Calculated properties

At the MS-PBEl level, the (100) surface of Zr2VN2 [C2/m] (9.0 Å film) shows a magnetization M of 0.31 μB per atom.

According to WC, the (1 0 0) surface of orthorhombic Ba2HgSbBi [Cmc21, No. 36] (7.4 Å film) has a calculated band-gap energy of 0.62 eV.

According to r²SCAN, D019 Ti3In [P63/mmc, No. 194] has an average volume per atom of 18.0 A^3/atom.

At the HSE12+SOC level, the (0001) surface of W3Te4 [R-3] (7.8 Å film) shows a calculated minimum direct band gap of 0.352 eV.

At the r2SCAN+D3(BJ) level, the (0 1 0) surface of monoclinic NbVO5 [P21/m, No. 11] (9.2 Å film) shows an E_surf of 0.92 J/m^2.

At the HSE level, Ta_Zr (site 2 of 3) in tetragonal Zr5Ti2N7 [I4/mmm, No. 139] (10% Ta) shows a DOS near EF (about ±0.4 eV) of 0.324 states/eV per atom.

According to GGA-PBEsol, orthorhombic Ti3PdPt2Ge2Si [Amm2, No. 38] has an average volume per atom of 15.0 A^3/atom.

At the WC level, N substituting for C (site 1 of 2) in ZrTi5C6 [C2/m] (1 in 18) shows a DOS near EF (about ±0.4 eV) of 0.178 states/eV per atom.

At the PBEsol+SOC level, Cd substituting for Bi in MnBi2S4 [I41/amd] (1 in 8) (remark: doubtful) shows a total spin moment ms of the cell of 0.064 μ_B, a maximum local spin moment of 3.883 μ_B and a magnitude of the largest atomic orbital magnetic moment of 0.011 μ_B.

At the r²SCAN level, monoclinic Pd7PtGe4Si4 [Cm, No. 8] (close pair) shows a DOS near EF (about ±0.4 eV) of 0.248 states/eV per atom and an energy of the pair relative to the two isolated defects of -0.065 eV.

At the GGA-PBEsol level, the (10-10) surface of YZrP2 [R-3m] (5.5 Å film) shows a work function Φ of 3.84 eV.

At the HSE level, neutral Cu_i in tetragonal PdAu6Cu [P4/mmm, No. 123] (32-atom cell, from the pure elements) (remark: doubtful: it includes the strain energy of another functional's geometry) shows a formation enthalpy of 2.33 eV.